Q: What does optB88-vdW//rev-vdW-DF2 give for the decomposition of surface-bound SiF3CH3 to surface-bound CH3 and SiF3 on silicon-terminated Mo3Si(110) (remark: the same calculation in rev-vdW-DF2 missed its lab check; DFT didn't follow the whole path)?
A: The forward barrier Ea,fwd, referenced to the adsorbed reactant is 1.10 eV and the Ea,app (from the gas-phase reactant) is 0.69 eV.

Q: What does DFT-HSE06 give for Ni on Si's site in diamond cubic Si in Fd-3m (charge -1, spin 1/2, about Cs symmetry, nucleus: Si with 1 Ni at 2.27 Å and 3 Si at 2.35 to 2.39 Å, 2.27 Å from the atom with the most spin, mean of 2 alike) (remark: not the lowest state that a search found; the ground state is unsure)?
A: The Voronoi spin population of the atom is 0.090 electrons, the spin-up minus spin-down s occupation in the atom's PAW sphere is 0.011 electrons and the net p-electron spin within the atom's projector augmented-wave sphere is 0.025 electrons.

Task: estimate the a collision-limit estimate on ωB97M-V//PBE0-D3(BJ) with Lindemann falloff result for the gas-phase reaction CH3N(CH3)CH2CHNCH3 → CH3NCHCH2 + N(CH3)2 (remark: not checked against measurements).
Answer: log10 of the upper-bound first-order rate constant (s⁻¹) at 300 °C under 100 Pa of N2 -5.3

Q: What does HSE06 at r²SCAN's lattice give for C on the Si site (C_Si) in α-quartz SiO2 (charge +1, C1 symmetry, local vibrational mode: the highest of 2) (remark: its lab check passed, but had no case like this)?
A: The harmonic wavenumber ν̃ is 1574 cm^-1.

Task: estimate the r²SCAN on r²SCAN+rVV10 geometries result for a free-standing (010) film of 2 cation layers cut from polar orthorhombic (Pmn21) HfO2 (indexed on a 3.4 × 5.1 × 3.8 Å cell, bare) (remark: not checked against measurements).
Answer: surface energy γ (mean of both faces) 0.91 J/m2, E − E(bulk monoclinic P21/c) 854.2 meV per cation, bulk energy of the parent phase with respect to monoclinic P21/c bulk 125.0 meV per cation and absolute vacuum-level difference between the two surfaces 0.00 eV

Q: What does PBEsol ΔSCF on r²SCAN+rVV10 geometries give for a C atom (bonded to H and 2 C; one of 6 alike) of intact adsorbed MgCp2 on bare amorphous InGaZnO4 (coverage 0.86 per nm²) (remark: not checked against measurements; one small patch, and a learned potential made the glass; partly dissociated, with a bond stretched by over 18%; at best metastable, as a reacted form is lower)?
A: The C 1s core-level shift (CLS) referenced to the C atom with H, 2 C and Mg neighbors in an isolated MgCp2 molecule is -0.50 eV.

Task: estimate the rev-vdW-DF2 result for the band of the symmetric Cu-N stretch of NH bonded to C and two Cu (one mode per cell) at the reacting site after the step aniline → NHPh* + H* (aniline dissociates at a bond to H) on clean (111) surface of copper (0.9 nm² surface cell) (remark: such values missed their lab check in r2SCAN+rVV10; the product may have lower forms).
Answer: band position (harmonic approximation) 345 cm^-1

Q: What does harmonic transition-state theory on r²SCAN+rVV10//rev-vdW-DF2 give for N2H4* → 2 NH2* on Ru(0001) (remark: the same calculation in rev-vdW-DF2 missed its lab check on barriers)?
A: The log10 of the forward rate constant in s⁻¹ at 200 °C is 9.5, the log10 of the forward rate constant in s⁻¹ at 300 °C is 10.2, the log10 of the forward rate constant in s⁻¹ at 400 °C is 10.6, the log₁₀(k_−1/s⁻¹), reverse step, per site with θ = 1 for each reacting adsorbate, T = 300 °C is -6.0 and the log10 of the reaction probability per incident gas molecule at 300 °C is 0.0.

Q: What does rev-vdW-DF2 give for an ordered monolayer of the thiol C12H10S (R-SH → RS* + ½ H2, R = biphenyl-4-yl) on (111) face of bare gold (packing density 3.43 molecules/nm², 1 per supercell) (remark: this kind of calculation missed its lab check; without the metal adatoms that real thiolates bind; without the herringbone reconstruction)?
A: The ML thickness (top atom of uncoated substrate to top atom of film, leaving out H) is 8.0 Å.

Task: estimate the harmonic transition-state theory on optB88-vdW//rev-vdW-DF2 result for the reaction Ir(PF3)4* → Ir(PF3)3* + PF3* on Si-terminated IrSi(011) (axes b < a < c) (remark: the same calculation in rev-vdW-DF2 missed its lab check on barriers).
Answer: log10 of the forward rate constant in s⁻¹ at 200 °C 9.8, log10 of the forward rate constant in s⁻¹ at 300 °C 10.2, log10 of the forward rate constant in s⁻¹ at 400 °C 10.6 and log₁₀(k_−1/s⁻¹), reverse step, per site with θ = 1 for each reacting adsorbate, T = 300 °C -5.3

Task: estimate the r²SCAN ΔSCF on r²SCAN+rVV10 geometries result for a surface Si atom (bonded to 3 Co and Si, and to N of the adsorbate; 1.4 Å below the adsorbate-free surface's top heavy atom) beside adsorbed atomic N on adsorbate-free (111) surface of CoSi2 with Si/Co/Si as its top three atomic layers (surface concentration Γ = 0.91 nm⁻²) (remark: its lab check passed, but had no case like this; a bond of the surface opens).
Answer: Si 2p3/2 binding energy (referenced to the Fermi level, calibrated to one measured line) 99.74 eV, Si 2p3/2 BE shift from the substrate signal 0.35 eV, ΔBE_initial(Si 2p3/2) vs. substrate peak 0.22 eV and screening component of the substrate-referenced silicon 2p3/2 binding-energy shift 0.13 eV

Task: estimate the a collision-limit estimate on r²SCAN-D4//PBE0-D3(BJ) result for the gas-phase reaction BEt3 → BEt2 + Et (remark: not checked against measurements).
Answer: log10 of the upper-bound first-order rate constant (s⁻¹) in the high-pressure limit at 200 °C -21.2, log10 of the upper-bound first-order rate constant (s⁻¹) in the high-pressure limit at 300 °C -13.9 and log10 of the upper-bound first-order rate constant (s⁻¹) in the high-pressure limit at 400 °C -8.7